First-principles data

| formula | symmetry | case | functional | remark | result |
|---|---|---|---|---|---|
| Ba2Al7Sn | P-4m2 | on the lattice of Ba2Al7Ge | DFT-r2SCAN | - | density of states N(E) averaged over approximately E_F ± 0.2 eV 0.220 states/eV per atom |
| BaCu4P2 | R-3m | - | r2SCAN+SOC | - | density of states N(E) averaged over approximately E_F ± 0.2 eV 0.234 states/eV per atom |
| Ti4CN3 | I4/mmm | - | DFT (LDA) | - | density of states N(E) averaged over approximately E_F ± 0.2 eV 0.337 states/eV per atom |
| V3Mo2 | R-3m | - | DFT-HSE06 | - | density of states N(E) averaged over approximately E_F ± 0.2 eV 0.555 states/eV per atom |
| In2GaTe2Se | P-3m1 | +3% biaxial strain parallel to (11-20), zero out-of-plane strain | DFT (LDA) | doubtful | density of states N(E) averaged over approximately E_F ± 0.2 eV 0.419 states/eV per atom |
| AgAuSn8 | C222 | - | DFT (LDA) | - | density of states N(E) averaged over approximately E_F ± 0.2 eV 0.465 states/eV per atom |
| FeNi2Te4 | C2/m | under 10 GPa pressure | rev-vdW-DF2 | - | density of states N(E) averaged over approximately E_F ± 0.2 eV 0.770 states/eV per atom |
| YCuAl2 | Cmcm | - | DFT-r2SCAN | - | density of states N(E) averaged over approximately E_F ± 0.2 eV 0.375 states/eV per atom |
| beta-elemental tin | - | - | HISS+SOC | - | density of states N(E) averaged over approximately E_F ± 0.2 eV 0.402 states/eV per atom; ⟨v_F⟩ 14.43 10⁵ m/s |
| ScCu4Cd | F-43m | under biaxial strain of +2.4% in the (110) plane | DFT-HSE06 | - | density of states N(E) averaged over approximately E_F ± 0.2 eV 0.381 states/eV per atom; strain-induced change in total energy 10.18 meV/atom; average in-plane normal stress (+ tensile, − compressive) 4.483 GPa |
| AuCu2SiS4 | I-42m | - | TM | - | density of states N(E) averaged over approximately E_F ± 0.2 eV 0.680 states/eV per atom |
| MoRuGe | P-6m2 | - | DFT-HSE06 | - | density of states N(E) averaged over approximately E_F ± 0.2 eV 0.247 states/eV per atom; ⟨v_F⟩ 6.704 10⁵ m/s; G_H 102.3 GPa; Hill Young's modulus E_H 272.1 GPa; C11 461.1 GPa; C12 291.9 GPa |
| Mn2CoSn | F-43m | uniaxial strain ε = -2.4% along [111] | PBEsol+SOC | - | density of states N(E) averaged over approximately E_F ± 0.2 eV 1.306 states/eV per atom; maximum local spin moment 3.191 Bohr magnetons; max. abs. orbital moment on a single atom 0.069 Bohr magnetons |
| HfZrCu | P4/nmm | - | DFT-r2SCAN | - | density of states N(E) averaged over approximately E_F ± 0.2 eV 0.519 states/eV per atom; polarization-averaged intraband plasma energy 3.529 eV; basal-plane Drude plasma energy ħω_p 3.801 eV; ħω_p,c 2.909 eV; ρ_0λ averaged over transport directions 18.12 10⁻¹⁶ Ω m²; resistivity–mean free path product in the basal plane 15.14 10⁻¹⁶ Ω m² |
| Cu3Al5 | P-6m2 | at the lattice parameters of Ag3Al5 | DFT-r2SCAN | - | density of states N(E) averaged over approximately E_F ± 0.2 eV 0.322 states/eV per atom |
| Ga4NP2Sb | P3m1 | uniaxial strain ε = +1% along [1-100] | DFT-HSE06 | - | density of states N(E) averaged over approximately E_F ± 0.2 eV 0.077 states/eV per atom; strain-induced change in total energy 0.468 meV/atom; stress along the uniaxial loading direction (positive for tension) 0.786 GPa |